| crystal | case | functional | remark | excess stress per face along the cell's 4.40 Å edge (positive if tensile) [N/m] | excess stress per face perpendicular to the cell's 4.40 Å edge (positive if tensile) [N/m] | magnitude of the shear excess stress per face along the cell's 4.40 Å edge [N/m] |
|---|---|---|---|---|---|---|
| 2-cation-layer rutile (P42/mnm) GeO2(101) slab in vacuum | without adsorbed species | r2SCAN+rVV10 | not checked against measurements; the film left that phase as it relaxed, and what it became depends on the search | -2.20 | -7.67 | 0.00 |